First-principles data

Within AM05, Cu2ZnSnSeTe3 [Cm, No. 8] ((001) plane strained biaxially by +2%) is found to have an average DOS within approximately ±0.2 eV of the Fermi level of 0.090 states/eV per atom. TiRuSi [I4mm] was studied in TM, where its average DOS within approximately ±0.2 eV of the Fermi level equals 0.724 states/eV per atom and its avg. Fermi velocity vF equals 2.444 10⁵ m/s. Hf2CrN3 [Immm] (+0.75% biaxial strain in the (001) plane) was studied in r²SCAN, where its average DOS within approximately ±0.2 eV of the Fermi level equals 0.245 states/eV per atom, its spin polarization near EF equals -10.26 %, its maximum atom-resolved spin moment equals 2.709 μB, its energy difference ΔE with respect to the unstrained lattice equals 1.870 meV/atom and its average in-plane stress (tensile positive) equals 3.628 GPa. Within r2SCAN+SOC, EuAgSeF [P4/nmm, No. 129] (uniaxially strained by +3% along [110]) is found to have an average DOS within approximately ±0.2 eV of the Fermi level of 1.316 states/eV per atom, a maximum atom-resolved spin moment of 6.517 μB and a maximum absolute local orbital moment of 0.172 μB. VPd [P4/mmm, No. 123] was studied in WC, where its average DOS within approximately ±0.2 eV of the Fermi level equals 0.929 states/eV per atom and its avg. Fermi velocity vF equals 3.856 10⁵ m/s. CaCu [Cmcm, No. 63] was studied in r²SCAN, where its average DOS within approximately ±0.2 eV of the Fermi level equals 0.518 states/eV per atom, its avg. Fermi velocity vF equals 5.664 10⁵ m/s, its direction-averaged Drude plasma frequency equals 4.969 eV and its directionally averaged resistivity–mean free path product equals 13.88 10⁻¹⁶ Ω m². Within optB88-vdW, SrMgPt2Sn [I-4m2, No. 119] is found to have an average DOS within approximately ±0.2 eV of the Fermi level of 0.449 states/eV per atom. Within r2SCAN+SOC, BaZnAlSi2 [I-4m2, No. 119] is found to have an average DOS within approximately ±0.2 eV of the Fermi level of 0.368 states/eV per atom. Pb2MnO2Cl2 [I4/mmm, No. 139] was studied in r²SCAN, where its average DOS within approximately ±0.2 eV of the Fermi level equals 0.085 states/eV per atom, its spin polarization near EF equals 27.98 % and its maximum atom-resolved spin moment equals 4.171 μB. Within HSE06+D3(BJ), SnTe2 (tin ditelluride) [R-3m, No. 166] (fixed TiTe2 cell) is found to have an average DOS within approximately ±0.2 eV of the Fermi level of 0.497 states/eV per atom and an avg. Fermi velocity vF of 9.133 10⁵ m/s. Within r²SCAN, NbNiGe [P4/nmm] is found to have an average DOS within approximately ±0.2 eV of the Fermi level of 0.811 states/eV per atom, a direction-averaged Drude plasma frequency of 3.726 eV, a Drude plasma frequency for light polarized in the basal plane of 3.044 eV, a free-carrier plasma energy in the c direction of 4.807 eV, a directionally averaged resistivity–mean free path product of 12.12 10⁻¹⁶ Ω m² and a basal-plane ρλ of 17.52 10⁻¹⁶ Ω m². ordered YP0.5Sb0.5 [P4/mmm, No. 123] was studied in r²SCAN, where its average DOS within approximately ±0.2 eV of the Fermi level equals 0.078 states/eV per atom. Ta3HfC4 [Pmmm, No. 47] was studied in r²SCAN, where its average DOS within approximately ±0.2 eV of the Fermi level equals 0.300 states/eV per atom. NbSn2S2Se4 [P3m1] was studied in rSCAN, where its average DOS within approximately ±0.2 eV of the Fermi level equals 0.266 states/eV per atom. Within r²SCAN, Zr2S [P-3m1] is found to have an average DOS within approximately ±0.2 eV of the Fermi level of 0.350 states/eV per atom, an avg. Fermi velocity vF of 3.906 10⁵ m/s, a Voigt–Reuss–Hill shear modulus of 53.21 GPa, a VRH-averaged elastic modulus E of 140.1 GPa, a C11 of 192.8 GPa and a C12 of 79.19 GPa. Within rev-vdW-DF2, NbZnI4 [C2/m, No. 12] is found to have an average DOS within approximately ±0.2 eV of the Fermi level of 0.744 states/eV per atom.